DFT results

| compound | space group | system | functional | remark | result | lab value |
|---|---|---|---|---|---|---|
| BaLuMn2O6 | P4/mmm | - | DFT-r2SCAN | doubtful: it includes the strain energy of another functional's geometry | formation energy per atom -2.73 eV per atom | - |
| Mo4CoRh | F-43m | on the lattice of Cr4CoRh | DFT-PBEsol | - | bulk elastic modulus 652 GPa | - |
| Ru7Co | Fm-3m | - | DFT-PBEsol | doubtful | modulus of rigidity (Hill average) 205.4 GPa; E_VRH 511.2 GPa; elastic constant C44 256.5 GPa; Poisson's ratio from the Hill-averaged bulk and shear moduli 0.244; polycrystalline longitudinal elastic wave velocity vl 7.045 km/s; shear sound speed (polycrystalline) 4.097 km/s | - |
| erbium manganite | P6_3cm | - | PBE+U | - | cell parameter a 6.155 angstrom; unit-cell parameter c 11.50 angstrom | a = 6.112, c = 11.4 Å (hexagonal) |
| ZrTiSe3Te | Cm | at 3 GPa | DFT-HSE06 | - | calculated bandgap energy 0.00 eV | - |
| Ag4Co | Ibam | - | r²SCAN-L | - | net spin moment 0.33 μ_B/atom | - |
| In3GaAs2Sb2 | Pmm2 | +1% uniaxial strain along [010] | DFT-r2SCAN | - | E_strain 0.719 meV/atom; longitudinal stress in uniaxial tension (+) or compression (−) 0.742 GPa | - |
| Fe4Pt5Ni | P4/mmm | at 1.5 GPa | LAK | - | DOS near EF (about ±0.2 eV) 0.697 states/eV per atom; spin polarization P close to the Fermi level -64.67 %; maximum local spin moment 3.328 μB | - |
| AuAlSe2 | I-42d | - | DFT (LDA) | doubtful: the gap is so narrow that the bands may be inverted | directional harmonic mean hole mass ⟨1/mh*⟩⁻¹ 0.106 mₑ | - |
| ReAu3Cu | C2/c | -2% biaxial strain in the (100) plane | DFT-PBEsol | doubtful | E_strain 13.50 meV/atom | - |
| beta1-trinickel silicide | - | +1.2% shear strain between [110] and [001] | SCAN | - | DOS near EF (about ±0.2 eV) 0.533 states/eV per atom; Fermi-surface average of vF 1.583 10⁵ m/s; E_strain 0.785 meV/atom; shear component of the stress tensor 2.014 GPa | - |
| K2NiF4-type rubidium tetrafluorozincate | I4/mmm | - | evGW0@r²SCAN | - | calculated bandgap energy 8.92 eV | - |